Q: What does derived from HSE06 and from an estimate of the branch point (r2SCAN) give for tetragonal InSbO4 (space group I41md)?
A: The shifted branch-point energy relative to the conduction band minimum is 1.000 eV.

Task: estimate the derived from HSE06 and from an estimate of the branch point (r2SCAN) result for rhombohedral BiMgZnInO6 (space group R3).
Answer: shifted branch-point energy relative to the conduction band minimum 1.090 eV

Task: estimate the derived from HSE06 and from an estimate of the branch point (r2SCAN+rVV10) result for trigonal TeO3 (space group P-31c).
Answer: shifted branch-point energy relative to the conduction band minimum 1.070 eV

Q: What does derived from HSE06 and from an estimate of the branch point (r2SCAN+rVV10) give for rhombohedral Hg4InGa7O16 (space group R-3m)?
A: The shifted branch-point energy relative to the conduction band minimum is 0.93 eV.

Task: estimate the derived from HSE06 and from an estimate of the branch point (r2SCAN) result for monoclinic Tl2Ge2O7 (space group C2/m).
Answer: shifted branch-point energy relative to the conduction band minimum 1.200 eV